Calculations on the reaction O-SiH2(NHtBu)* + NH2 → O-SiH(NHtBu)* + NH3 (hydrogen abstraction by a radical; following O-H* + SiH2(NHtBu)2 → O-SiH2(NHtBu)* + tBuNH2; the grafted Si is bonded to one O of the surface) on OH-terminated α-cristobalite SiO2(101) with 4.9 OH nm⁻² as single silanols (1.63 nm² cell) with r2SCAN+rVV10 (remark: not checked against measurements; no other adsorption site was searched) yield an energy change on reactant adsorption (adsorbed minus separated) of -0.51 eV.